DFT results

crystal; symmetry; case; functional; average nearest-neighbour interatomic distance [Å]; distance between the top and bottom atomic planes of the slab [Å]; shortest interatomic distance [Å]
PtHgSn; F-43m; (110) slab, slab thickness = 4.5 Å; DFT (PBEsol); 2.725; 2.734; 2.679